First-principles data

[SevenNet-l3i5 (machine-learned potential)] wurtzite zinc(II) selenide: energy relative to the zinc blende structure = 9.04 meV/atom
[GGA-PBE] hexagonal cadmium(II) sulfide: energy relative to the zinc blende structure = -1.19 meV/atom
[PET-MAD-S 1.6 (machine-learned potential)] hexagonal zinc telluride (ZnTe) (P6_3/mmc, no. 194): energy relative to the zinc blende structure = 357.0 meV/atom
[r²SCAN] w-boron monoarsenide: energy relative to the zinc blende structure = 11.86 meV/atom
[PET-OMat-S (machine-learned potential)] B1 gallium(III) phosphide: energy relative to the zinc blende structure = 410.6 meV/atom
[GGA-PBE] wurtzite boron monophosphide (remark: doubtful: it includes the strain energy of another functional's geometry): energy relative to the zinc blende structure = 11.23 meV/atom
[GGA-PBEsol] 4H-carborundum (P6_3mc, no. 186), input structure: variant 1 in space group P63mc: energy relative to the zinc blende structure = -1.11 meV/atom